We ran DFT (PBEsol) on V₂NiO₆ (No. 38) and found that its net spin moment is 0.22 μ_B/atom.

We ran r²SCAN+D3(BJ) on an atomically thin sheet of TeO₃ (No. 12) (2 ML) and found that its IP is 9.58 eV.

When ordered In₀.₅Al₀.₅P₀.₅Sb₀.₅ (No. 25) is calculated with r²SCAN+rVV10, the computed maximum gap around the Fermi energy is 0.538 eV and the computed HOMO-LUMO gap is 0.538 eV.

When a (0001)-oriented surface of In₂Mg₇ (No. 162) (7.8 Å thick film) is calculated with WC, the density of states within about 0.2 eV of the Fermi energy is 0.531 states/eV per atom.

When a neutral selenium monovacancy in Pb₇S₅Se₂ (No. 166) (42-site supercell) is calculated with HSE06 hybrid DFT, the computed maximum gap around the Fermi energy is 0.651 eV and the computed HOMO-LUMO gap is 0.651 eV.

When an atomically thin sheet of AlAsSiS (No. 156) (1-layer-thick film) is calculated with MS-PBEl, the hole eff. mass (directional harmonic avg.) is 0.189 m_e.

When Ge₅S₆ (No. 12) is calculated with mBEEF (remark: doubtful: it includes the strain energy of another functional's geometry), the E_form is -0.11 eV atom⁻¹.

When a (110)-oriented surface of BiCuCa (No. 216) (4.7 Å thick film) is calculated with HSE06 hybrid DFT, the electron affinity is 2.74 eV.

We ran DFT (PBEsol) on Co₃Ti₂Sc (No. 123) and found that its density of states within about 0.2 eV of the Fermi energy is 0.936 states/eV per atom, its spin polarization ratio near the Fermi energy is 5.43 %, its GH is 50.87 GPa, its Hill-averaged Young's modulus is 136.7 GPa, its C11 is 200.7 GPa and its C12 is 83.46 GPa.

When a (100)-oriented surface of CuRu₄Nb₃ (No. 139) (4.4 Å thick film) is calculated with HSE06 hybrid DFT, the computed band gap Eg is 0.00 eV.

We ran r2SCAN meta-GGA on a (110)-oriented surface of β-SrHN (10.4 Å thick film) and found that its IP is 3.05 eV.

We ran HSEsol on a (11-20)-oriented surface of ordered YAs₀.₅Sb₀.₅ (No. 194) (6.2 Å thick film) and found that its computed band gap Eg is 0.49 eV.